Computed values

According to DFT (PBEsol), the band of the bend of OH bonded to two Hf (the highest in wavenumber of 6 such; one mode per cell) on amorphous HfO$_{2}$ with 6.7 OH/nm² (1.2 nm² supercell) (remark: not checked against measurements; one small patch, and a learned potential made the glass; rough, from few k-points) has a per-cell infrared absorption intensity summed over x and y in the surface plane of 190 km/mol.
At the r2SCAN+rVV10 level, V_S near the interface of amorphous HfO$_{2}$ deposited on monolayer WS$_{2}$ (1.5 Å into the monolayer WS2 from interface 2, total charge +1, reaction: H in the S vacancy → the vacancy + H on a nearby anion) (remark: one path at one site in one model; the products have a lower arrangement; not checked against measurements) shows a backward barrier of 2.39 eV and an energy of reaction (final minus initial state) of -0.53 eV.
At the HSE06 on r2SCAN geometries level, a Ga atom (bonded to 4 O; 3.22 Å from the defect) at an O vacancy (charge 0; the missing O was bonded to 1 In, 2 Ga and 1 Zn; nearest metals In at 1.6 Å, Ga at 1.6 Å, Ga at 2.7 Å, Zn at 3.1 Å and Ga at 3.2 Å) in a-In–Ga–Zn–O with cation ratio In:Ga:Zn = 3:2:1 (remark: such values missed their lab check; a learned potential made the glass; the structure isn't a minimum in HSE06) shows a ⁷¹Ga quadrupolar coupling constant C_Q of 8.4 MHz.
At the HSE06-D3(BJ)//r2SCAN+rVV10 with a ωB97M-V cluster correction level, the reaction O-WCl4* + H2 → O-WHCl3* + HCl (co-reactant's ligand exchange; following O-H* + WCl5 → O-WCl4* + HCl; the grafted W is bonded to one O and one OH of the surface) on α-cristobalite SiO2(101) with 4.9 single silanols per nm² (1.63 nm² cell) (remark: r2SCAN+rVV10 missed its lab check on barriers) shows an activation barrier relative to the adsorbed state of 1.15 eV, an E$_{TS}$ − E(separated reactants) of 1.04 eV, a reverse barrier from the adsorbed products of 0.46 eV and an energetic span δE, max(E$_{j}$ − E$_{i}$) with state j after state i, desorption included of 1.15 eV.